Simulation summary

At the RPBE on r2SCAN geometries level, Ir on Mo's site at the top of the slip by 1/2[11-1] on (112) in Mo in Im-3m (remark: not checked against measurements) shows a segregation energy at the site closest to the fault plane (negative = bound) of -0.883 eV.
At the rev-vdW-DF2 level, the SiCl2F* → SiCl2* + F* step on the Si-terminated PtSi(011) slab (axes b < a < c) (remark: not checked against measurements) shows a surface reaction energy ΔE, each adsorbate in its own cell of -0.26 eV.
According to HSE06 on r2SCAN geometries, an H atom (neighbours In at 1.84 Å (which has 5 O), Zn at 1.93 Å (4 O); nearest O at 2.42 and 2.53 Å) at interstitial H (charge -1; as H on metal; nearest metals In at 1.8 Å, Zn at 1.9 Å, In at 2.5 Å, In at 2.8 Å and Zn at 2.8 Å) in amorphous indium-zinc oxide (1:1 In:Zn) (remark: such values missed their lab check, which had only other elements; a learned potential made the glass; usually not the lowest form at this charge) has a C_Q(²H) of 0.055 MHz and a η (EFG) of 0.10.
According to ωB97M-V//ωB97X-D3(BJ), gaseous SiH3(NEtMe) (name: (ethylmethylamino)silane) has a N 2p contribution to the hole orbital after ionisation without geometry relaxation of 68 %, a H 1s contribution to the hole orbital after ionisation without geometry relaxation of 21 %, a C 2p contribution to the hole orbital after ionisation without geometry relaxation of 8 % and a r_rms (ionized orbital, vertical ionization) of 1.6 Å.
According to ωB97M-V//r2SCAN+rVV10, thiophene adsorbed on amorphous SiO2 with 4.1 F per nm² (coverage 0.69 per nm², intact) (remark: not checked against measurements; one small patch, and a learned potential made the glass; the surface is metastable, as it has a lower form) has an adsorption energy (negative if bound) of -0.55 eV.
At the harmonic transition-state theory on RPBE//rev-vdW-DF2 level, the surface reaction SiCl3CH3_ads → CH3_ads + SiCl3_ads at the Ni/Si-terminated (111) surface of NiSi (remark: only an estimate, as no saddle converged; the reactant is unbound in this method, so this means little) shows a log10 k_fwd (s⁻¹) at 200 °C of -4.9, a log10 k_fwd (s⁻¹) at 300 °C of -2.1 and a log10 k_fwd (s⁻¹) at 400 °C of -0.1.
At the r2SCAN+rVV10 level, the reaction B-O + H2O → B-OH + H-O of one molecule with one B-O bond in Si30B8O72 glass (a borosilicate with cation ratio B:Si = 4:15) (at one 1.36 Å bond picked for a low transition state, with the attacked B bonded to 3 O, and the leaving O to 1 B and 1 Si at an angle of 141° to the bond, at the transition state) (remark: the glass is a bond-switching model) shows a Bader charge on the attacked B atom of 2.44 e, a Bader charge on the leaving O atom of -1.54 e, a Bader effective charge of the O atom originating from the molecule of -1.36 e and a partial charge (Bader) on the transferred H of 0.65 e.
According to transition-state theory on optB88-vdW//r2SCAN+rVV10, the reaction Ru(tmm)(CO)3 → Ru(tmm)(CO)2* + CO (Ru(tmm)(CO)3 = tricarbonyl(trimethylenemethane)ruthenium) at a full inhibitor layer of butanethiol (bound by BuSH + OH* → C4H9S* + H2O; 3.8 per nm²), less one molecule per cell, on non-crystalline RuO2 skin on Ru(0001) carrying 3.8 OH groups per nm² (native oxide of ruthenium, modelled) (10 Pa gas pressure, 1.57 nm² cell) (remark: not checked against measurements; a spectator ligand has slipped on or left its metal; an unconfirmed saddle; its electronic state is in doubt; one patch of a glass that a learned potential made; the reference layer relaxed to a lower form; with estimated vibrations) has a log k (base 10, k in s⁻¹) for the surface reaction from the adsorbed state at 250 °C of -12.1.
According to rev-vdW-DF2, the N(CH3)2/ScSi(010) adlayer (Sc/Si-terminated substrate, cell axes c < a < b) (slab cell with a surface area of 1.16 nm²) (remark: not checked against measurements) has a coverage-dependent average formation energy per adsorbate, θ = 0.9 nm⁻², relative to CH4, NH3 and H2 in the gas phase of 0.72 eV, a coverage-dependent average formation energy per adsorbate, θ = 1.7 nm⁻², relative to CH4, NH3 and H2 in the gas phase of 0.72 eV, a coverage-dependent average formation energy per adsorbate, θ = 2.6 nm⁻², relative to CH4, NH3 and H2 in the gas phase of 0.72 eV, a coverage-dependent average formation energy per adsorbate, θ = 3.4 nm⁻², relative to CH4, NH3 and H2 in the gas phase of 0.71 eV and a coverage-dependent average formation energy per adsorbate, θ = 5.2 nm⁻², relative to CH4, NH3 and H2 in the gas phase of 0.82 eV.
According to r2SCAN-D4//ωB97X-D3(BJ), gaseous TaO(OMe)3 (name: trimethoxooxotantalum) (remark: not checked against measurements) has an IE_v of 9.39 eV and an IE_ad of 9.13 eV.
At the r2SCAN on r2SCAN+rVV10 geometries level, the reaction Si-CH3 + NH3 → Si-NH2 + CH4 of one molecule with one Si-CH3 bond in amorphous carbon-doped silicon oxide (SiCOH) with a methyl/Si molar ratio of unity (represented by Si22C22O33H66) (site-averaged over 2 representative bonds) (remark: barely checked against measurements; the glass is a bond-switching model; probably about 0.2 eV too low, to judge by coupled cluster on molecules; the molecule may have easier ways to react; at some sites it includes the molecule's move from another atom, where it may react more easily) shows an E_a (from the molecule's lowest state next to the bond) of 2.04 eV.
According to ωB97X-D3(BJ), gaseous VCl3(NMe2)⁻ (triplet, anion of: trichloro(dimethylamido)vanadium) has a maximum Hirshfeld spin population ρ_s(Cl) of 0.06 and a Hirshfeld ρ_spin(NMe₂) of 0.02.